{"formula": "RuSi", "sg": "Pm-3m", "case": "Ni dopant on a Si site (Ni(Si))", "xc": "DFT (PBEsol)", "remark": "it's magnetic in only some functionals", "local magnetic moment of the Ni defect atom, positive when parallel to the cell's total moment [Bohr magnetons]": 0.00}